Calculations on orthorhombic ordered Sr0.25Ca0.75Si2 in No. 21 with r²SCAN yield a density of 2.830 g/cm³, a mean distance to the nearest neighbour of 2.573 Å, a lattice constant a of 6.112 Å, a lattice constant b of 13.56 Å, a lattice constant c of 6.125 Å and a mean distance from Sr to its 12 nearest neighbours of 3.231 Å. Calculations on orthorhombic Zr3ScB2C4 in No. 38 with r²SCAN yield a density of 5.377 g/cm³, a mean distance to the nearest neighbour of 1.805 Å, a lattice constant a of 4.723 Å, a lattice constant b of 4.727 Å, a lattice constant c of 10.74 Å and a mean distance from Sc to its 5 nearest neighbours of 2.344 Å. Calculations on tetragonal Zr2SiGeO8 in No. 82 with PBEsol yield a density of 5.631 g/cm³, a mean distance to the nearest neighbour of 1.790 Å, a lattice constant a of 4.805 Å, a lattice constant c of 10.50 Å, a mean distance from Ge to its 4 nearest neighbours of 1.772 Å and a mean distance from Si to its 4 nearest neighbours of 1.668 Å. With PBEsol, we obtain for monoclinic Cd2Mg3Zn5Te10 in No. 6 a density of 5.127 g/cm³, a mean distance to the nearest neighbour of 2.679 Å, a lattice constant a of 7.691 Å, a lattice constant b of 4.422 Å, a lattice constant c of 18.29 Å and a β of the conventional cell of 98.32 °. With PBEsol, we obtain for rhombohedral scandium orthoaluminate (ScAlO3) in No. 161 a density of 4.091 g/cm³, a mean distance to the nearest neighbour of 1.912 Å, a lattice constant a of 5.064 Å, a lattice constant c of 13.15 Å, a mean distance from Sc to its 6 nearest neighbours of 2.121 Å and a mean distance from Al to its 6 nearest neighbours of 1.922 Å. Measurements on ScAlO3 (perovskite, Pnma) find a density of 4.28 g/cm³. Calculations on monoclinic ScGaInAlO6 in No. 8 with PBEsol yield a density of 4.953 g/cm³, a mean distance to the nearest neighbour of 1.866 Å, a lattice constant a of 12.81 Å, a lattice constant b of 3.171 Å, a lattice constant c of 5.945 Å and a β of the conventional cell of 101.9 °. Calculations on trigonal ReW3S6Se2 in No. 156 with PBE+D3(BJ) yield a density of 8.380 g/cm³, a mean distance to the nearest neighbour of 2.425 Å, a lattice constant a of 3.196 Å, a lattice constant c of 24.37 Å, a mean distance from W to its 6 nearest neighbours of 2.451 Å and a mean distance from Re to its 6 nearest neighbours of 2.388 Å. With PBEsol, we obtain for Hf3ZrC4 in Pm-3m a density of 11.35 g/cm³, a mean distance to the nearest neighbour of 2.311 Å, a lattice constant a of 4.622 Å, a mean distance from Zr to its 6 nearest neighbours of 2.311 Å and a mean distance from Hf to its 6 nearest neighbours of 2.311 Å. Calculations on orthorhombic Ag3NbTe2S2 in No. 35 with PBEsol yield a density of 5.402 g/cm³, a mean distance to the nearest neighbour of 2.482 Å, a lattice constant a of 8.290 Å, a lattice constant b of 8.967 Å, a lattice constant c of 6.086 Å and a mean distance from S to its 4 nearest neighbours of 2.453 Å. Calculations on tetragonal AgAu in No. 123 with PBEsol yield a density of 15.12 g/cm³, a mean distance to the nearest neighbour of 2.850 Å, a mean distance from Ag to its 12 nearest neighbours of 2.872 Å and a mean distance from Au to its 12 nearest neighbours of 2.872 Å. Calculations on triclinic Pd4Se4TeS3 in No. 1 with PBEsol yield a density of 6.397 g/cm³, a mean distance to the nearest neighbour of 2.326 Å, a lattice constant a of 5.680 Å, a lattice constant b of 5.797 Å, a lattice constant c of 7.615 Å and a mean distance from S to its 3 nearest neighbours of 2.314 Å. Calculations on cubic Cs12BiSb3 in No. 221 with PBE yield a density of 4.348 g/cm³, a mean distance to the nearest neighbour of 4.054 Å, a lattice constant a of 9.392 Å, a mean distance from Sb to its 8 nearest neighbours of 4.058 Å and a mean distance from Bi to its 8 nearest neighbours of 4.092 Å. Calculations on SrCaZr2Nb4O16 in C2 with PBE yield a density of 5.258 g/cm³, a mean distance to the nearest neighbour of 1.954 Å, a lattice constant a of 7.579 Å, a lattice constant b of 11.05 Å, a lattice constant c of 7.075 Å and a β of the conventional cell of 92.09 °. With PBEsol, we obtain for tetragonal LaBiScAlO6 in No. 82 a density of 7.266 g/cm³, a mean distance to the nearest neighbour of 2.025 Å, a lattice constant a of 5.481 Å, a lattice constant c of 7.849 Å, a mean distance from La to its 8 nearest neighbours of 2.610 Å and a mean distance from Bi to its 8 nearest neighbours of 2.589 Å. With PBEsol, we obtain for monoclinic ordered Sn0.25Ge0.75O2 in No. 3 a density of 6.494 g/cm³, a mean distance to the nearest neighbour of 1.886 Å, a lattice constant a of 4.444 Å, a lattice constant b of 5.444 Å, a lattice constant c of 4.912 Å and a β of the conventional cell of 91.37 °. Calculations on monoclinic ordered NiSi0.25Ge0.75 in No. 6 with PBE yield a density of 7.469 g/cm³, a mean distance to the nearest neighbour of 2.339 Å, a lattice constant a of 5.358 Å, a lattice constant b of 3.437 Å, a lattice constant c of 5.805 Å and a β of the conventional cell of 90.02 °. Calculations on Sr4BiSb in I4mm with PBEsol yield a density of 5.081 g/cm³, a mean distance to the nearest neighbour of 3.363 Å, a lattice constant a of 5.008 Å, a lattice constant c of 17.76 Å and a mean distance from Sr to its 5 nearest neighbours of 3.522 Å. With PBEsol, we obtain for AlInGa2Zn2O8 in C2/m a density of 5.960 g/cm³, a mean distance to the nearest neighbour of 1.971 Å, a lattice constant a of 10.21 Å, a lattice constant b of 5.928 Å, a lattice constant c of 6.029 Å and a β of the conventional cell of 124.4 °. Calculations on monoclinic AlInGa4Se3S3 in No. 8 with r2SCAN+D3(BJ) yield a density of 4.382 g/cm³, a mean distance to the nearest neighbour of 2.389 Å, a lattice constant a of 19.26 Å, a lattice constant b of 3.702 Å, a lattice constant c of 8.296 Å and a β of the conventional cell of 105.1 °. Calculations on AlGaS3 in R3c with LDA yield a density of 3.723 g/cm³, a mean distance to the nearest neighbour of 2.364 Å, a lattice constant a of 6.041 Å, a lattice constant c of 16.33 Å and a mean distance from Al to its 6 nearest neighbours of 2.394 Å. Calculations on cubic K3TeH in No. 221 with PBEsol yield a density of 2.772 g/cm³, a mean distance to the nearest neighbour of 2.860 Å and a mean distance from H to its 6 nearest neighbours of 2.641 Å. Calculations on monoclinic Bi5SbAs6 in No. 8 with PBE yield a density of 7.692 g/cm³, a mean distance to the nearest neighbour of 2.710 Å, a lattice constant a of 8.109 Å, a lattice constant b of 12.56 Å, a lattice constant c of 7.270 Å and a β of the conventional cell of 109.6 °. Calculations on monoclinic YLuCl6 in No. 5 with PBE+D3(BJ) yield a density of 3.354 g/cm³, a mean distance to the nearest neighbour of 2.600 Å, a lattice constant a of 6.769 Å, a lattice constant b of 11.68 Å, a lattice constant c of 6.377 Å and a β of the conventional cell of 110.6 °. Calculations on monoclinic Ba3SrHg2Bi4 in No. 8 with PBEsol yield a density of 7.662 g/cm³, a mean distance to the nearest neighbour of 3.144 Å, a lattice constant a of 16.04 Å, a lattice constant b of 7.215 Å, a lattice constant c of 7.279 Å and a β of the conventional cell of 116.6 °. Calculations on monoclinic In4AlGaAs6 in No. 8 with PBEsol yield a density of 5.306 g/cm³, a mean distance to the nearest neighbour of 2.514 Å, a lattice constant a of 7.283 Å, a lattice constant b of 12.60 Å, a lattice constant c of 7.282 Å and a β of the conventional cell of 109.6 °. Calculations on tetragonal LiSrAlIn2P4 in No. 111 with PBEsol yield a density of 3.585 g/cm³, a mean distance to the nearest neighbour of 2.509 Å, a lattice constant a of 6.164 Å, a lattice constant c of 5.791 Å, a mean distance from In to its 4 nearest neighbours of 2.626 Å and a mean distance from Al to its 4 nearest neighbours of 2.420 Å. With PBE, we obtain for orthorhombic YAlIn2N4 in No. 65 a density of 6.781 g/cm³, a mean distance to the nearest neighbour of 2.217 Å, a lattice constant a of 6.536 Å, a lattice constant b of 9.117 Å, a lattice constant c of 3.300 Å and a mean distance from Al to its 6 nearest neighbours of 2.190 Å. With r2SCAN+D3(BJ), we obtain for HfSnTe4 in P2/m a density of 6.926 g/cm³, a mean distance to the nearest neighbour of 2.891 Å, a lattice constant a of 6.712 Å, a lattice constant b of 3.963 Å, a lattice constant c of 7.280 Å and a β of the conventional cell of 90.01 °. Calculations on monoclinic Bi4Sb4Se3S3Te6 in No. 6 with PBE+D3(BJ) yield a density of 6.924 g/cm³, a mean distance to the nearest neighbour of 2.935 Å, a lattice constant a of 7.220 Å, a lattice constant b of 4.170 Å, a lattice constant c of 19.44 Å and a β of the conventional cell of 97.11 °. With PBE, we obtain for Ti2NbVO8 in C222 a density of 4.229 g/cm³, a mean distance to the nearest neighbour of 1.965 Å, a lattice constant a of 5.447 Å, a lattice constant b of 9.733 Å, a lattice constant c of 5.446 Å and a mean distance from V to its 6 nearest neighbours of 1.988 Å. Calculations on tetragonal Cd5AgIn2 in No. 139 with r²SCAN yield a density of 8.527 g/cm³, a mean distance to the nearest neighbour of 3.140 Å, a lattice constant a of 6.280 Å, a lattice constant c of 8.885 Å, a mean distance from Ag to its 12 nearest neighbours of 3.140 Å and a mean distance from Cd to its 12 nearest neighbours of 3.140 Å. With LDA, we obtain for monoclinic Ga3Al2As2P3 in No. 8 a density of 4.048 g/cm³, a mean distance to the nearest neighbour of 2.360 Å, a lattice constant a of 12.89 Å, a lattice constant b of 3.886 Å, a lattice constant c of 9.521 Å and a β of the conventional cell of 119.5 °.